Simulation summary

We ran rev-vdW-DF2 on a neutral vacant N site (VN) (site 5 of 8) in monoclinic ScB₇N₈ in Cm (48 atoms/cell) and found that its mean outward relaxation of the nearest neighbours around the defect is 0.023 Å and its largest displacement of a host atom is 0.871 Å.
When a neutral vacant F site (VF) (site 1 of 3) in orthorhombic Mg₃ZnF₈ in Immm (36 atoms/cell) is calculated with DFT (PBEsol), the mean outward relaxation of the nearest neighbours around the defect is 0.033 Å and the largest displacement of a host atom is 0.043 Å.
We ran DFT (PBEsol) on a neutral Al-on-P antisite (site 2 of 2) in Al3P2As in P3m1 (under -1.2% of biaxial strain in the (0001) plane ({111} on the underlying cubic axes), 24-atom cell) and found that its mean outward relaxation of the nearest neighbours around the defect is 0.160 Å and its largest displacement of a host atom is 0.256 Å.
We ran DFT (PBEsol) on a neutral vacant Ge site (VGe) (site 6 of 6) in trigonal Ge₃Si in P3m1 (32 atoms/cell) and found that its mean outward relaxation of the nearest neighbours around the defect is -0.622 Å and its largest displacement of a host atom is 2.149 Å.
We ran DFT (PBE) on a neutral Ta vacancy in TiTaSi2 in Immm (under +1% of biaxial strain in the (010) plane (on the ordered crystal's own axes), 32-atom cell) and found that its mean outward relaxation of the nearest neighbours around the defect is -0.013 Å and its largest displacement of a host atom is 0.117 Å.
We ran DFT (PBE) on a neutral Pb vacancy in matlockite (PbFCl) in P4/nmm (24-atom cell) and found that its mean outward relaxation of the nearest neighbours around the defect is 0.260 Å and its largest displacement of a host atom is 0.466 Å.
We ran rev-vdW-DF2 on a neutral vacant Te site (VTe) (next to 3 Sb) in trigonal ScGe₂SbTe₅ in P3m1 (36 atoms/cell) and found that its mean outward relaxation of the nearest neighbours around the defect is -0.171 Å and its largest displacement of a host atom is 0.178 Å.
When a neutral vacant Ga site (VGa) in triclinic BeAgGaS₃ in P1̄ (36 atoms/cell) is calculated with DFT-LDA, the mean outward relaxation of the nearest neighbours around the defect is 0.148 Å and the largest displacement of a host atom is 1.012 Å.
When a neutral vacant F site (VF) (4-fold site) in orthorhombic MgCdF₄ in Cmmm (+1.5% biaxial strain in the (010) plane ({110} in the parent tetragonal cell), 24-atom supercell) is calculated with DFT (PBEsol), the mean outward relaxation of the nearest neighbours around the defect is 0.064 Å and the largest displacement of a host atom is 0.248 Å.
When a neutral vacant I site (VI) in trigonal Ba₂SbI in P3m1 (36 atoms/cell) is calculated with DFT (PBEsol), the mean outward relaxation of the nearest neighbours around the defect is -0.030 Å and the largest displacement of a host atom is 0.090 Å.
We ran DFT (PBEsol) on a neutral vacant Cd site (VCd) in rhombohedral PbCdTe₂ in R3̄m (28 atoms/cell) and found that its mean outward relaxation of the nearest neighbours around the defect is 0.044 Å and its largest displacement of a host atom is 0.077 Å.
We ran PBE+D3(BJ) on neutral antisite Ge on the C sublattice (GeC) in tetragonal Ge₂CO₂ in I4̄m2 (biaxially strained by -0.5% in the (001) plane (ordered-cell indices), supercell of 25 atoms) and found that its mean outward relaxation of the nearest neighbours around the defect is 0.321 Å and its largest displacement of a host atom is 0.330 Å.
We ran DFT (PBEsol) on a neutral Te-on-S antisite in Cd3HgSTe3 in P3m1 (32-atom cell) and found that its mean outward relaxation of the nearest neighbours around the defect is 0.195 Å and its largest displacement of a host atom is 0.248 Å.
When neutral antisite Cd on the Te sublattice (CdTe) (next to 4 Hg) in trigonal CdHg₂Te₃ in P3m1 (24 atoms/cell) is calculated with DFT (PBEsol), the mean outward relaxation of the nearest neighbours around the defect is -0.001 Å and the largest displacement of a host atom is 0.390 Å.
We ran DFT (PBEsol) on a neutral vacant O site (VO) (site 3 of 3) in monoclinic Ru₃IrO₈ in C2/m (24 atoms/cell) and found that its mean outward relaxation of the nearest neighbours around the defect is -0.084 Å and its largest displacement of a host atom is 0.157 Å.
When neutral antisite Mg on the Te sublattice (MgTe) in rhombohedral MgHgSeTe in R3m (28 atoms/cell) is calculated with r2SCAN meta-GGA, the mean outward relaxation of the nearest neighbours around the defect is -0.186 Å and the largest displacement of a host atom is 1.725 Å.